According to PBE, La₂Mn₂RhSi₅ (Ibam) has a cell volume per atom of 17 Å³ per atom.
According to r2SCAN, CsRbSiBrI₅ (Imm2) (+0.8% (001) biaxial strain) has a cell volume per atom of 41 Å³ per atom.